First-principles data

Crystal; Space group; System; Method; Remark; Energy of formation [eV]
In8P3As5; R3m; point defect Va_P^0 (site 2 of 3), 48-atom simulation cell, with respect to the elemental phases; r2SCAN+D4; doubtful: it includes the strain energy of another functional's geometry; 2.91
ZrPd12Bi3; P4/mmm; neutral O interstitial, 32-atom cell, from the pure elements; r2SCAN; -; -1.13
Ti2VGe2; P4/mbm; point defect Ti_Ge^0, 30-atom simulation cell, with respect to the elemental phases; HSE06; doubtful: it includes the strain energy of another functional's geometry; 3.10
Ga4Al3P4As3; Imm2; point defect Va_P^0 (site 1 of 4), 28-atom simulation cell, with respect to the elemental phases; HSE06; doubtful: it includes the strain energy of another functional's geometry; 4.49
Ca3Mg2Ag; C2/m; point defect B_i^0, 36-atom simulation cell, with respect to the elemental phases; SevenNet-0 (machine-learned potential); -; 1.25
BaScAsO5; C2/c; neutral Ba interstitial, 32-atom cell, from the pure elements; MACE-MPA-0 (machine-learned potential); -; 0.63
Nb2Co3Cu; R-3m; neutral Cu-on-Nb antisite, 24-atom cell, from the pure elements; HSE06; doubtful: it includes the strain energy of another functional's geometry; -9.36
Ba5Ge2Bi; I4/mcm; point defect Va_Ge^0, 32-atom simulation cell, with respect to the elemental phases; HSE06; doubtful: it includes the strain energy of another functional's geometry; 2.14
Ca2BiAs; P4/mmm; neutral Bi interstitial, 32-atom cell, from the pure elements; PBEsol; doubtful; 2.27
Ga6P2As3Sb; Pmm2; neutral P vacancy, 24-atom cell, from the pure elements; MACE-MPA-0+D3(BJ) (machine-learned potential); -; 2.61
Pt3Cu2Al10; C2/m; point defect Va_Al^0 (site 2 of 5), 45-atom simulation cell, with respect to the elemental phases; BEEF-vdW; doubtful: it includes the strain energy of another functional's geometry; 1.75
Y2PtSi; Amm2; point defect Va_Si^0, 24-atom simulation cell, with respect to the elemental phases; r2SCAN; -; 1.77
InGa3Al2As6; P1; point defect Va_Al^0, 36-atom simulation cell, with respect to the elemental phases; SG4; doubtful: it includes the strain energy of another functional's geometry; 3.61
Ti3CrN4; Pmmm; point defect Va_Ti^0 (site 2 of 2), 32-atom simulation cell, with respect to the elemental phases; HSE06; doubtful: it includes the strain energy of another functional's geometry; 2.88
Ca2CuN2; I4/mmm; point defect Cu_i^0, 25-atom simulation cell, with respect to the elemental phases; r2SCAN; -; 1.55
TiAgAl3; R3m; point defect Al_i^0, 35-atom simulation cell, with respect to the elemental phases; vdW-DF-cx; doubtful: it includes the strain energy of another functional's geometry; 2.67
BaGaP2O8; C2/m; point defect Va_O^0 (site 2 of 3), 36-atom simulation cell, with respect to the elemental phases; PBEsol; -; -0.77
W2AgCuAl8; P312; point defect Va_Al^0 (next to 1 Ag, 8 Al, 1 Cu and 2 W), 36-atom simulation cell, with respect to the elemental phases; LDA; doubtful: it includes the strain energy of another functional's geometry; 2.05
CuGeAsTe; R3m; point defect As_i^0, 28-atom simulation cell, with respect to the elemental phases; PBEsol; -; 1.55
Mo5CuAl2; P-4m2; neutral Mo-on-Cu antisite, 32-atom cell, from the pure elements; MACE-MPA-0 (machine-learned potential); -; -1.22
PdGa4Al; I4/mcm; point defect Ga_Al^0, 24-atom simulation cell, with respect to the elemental phases; HSE06; doubtful: it includes the strain energy of another functional's geometry; 0.22
MgZnSe2; Cm; point defect Mg_Zn^0 (site 2 of 3), 24-atom simulation cell, with respect to the elemental phases; r2SCAN; -; -1.25
Co3NiGe8; C2; neutral Ge interstitial, 36-atom cell, from the pure elements; PBEsol; -; 2.67
FePt9Ga2; P4/mmm; point defect Ga_Pt^0 (site 3 of 4), 48-atom simulation cell, with respect to the elemental phases; PBEsol; not the ground state; -0.78